When NaAgCl2 (P4/mmm) (1 + 1 superlattice) is calculated with DFT-LDA, the electron effective mass is 0.29 m0. When Mo2TeSSe2 (R3m, no. 160) (1/1 superlattice) is calculated with LAK, the electron effective mass is 0.69 m0.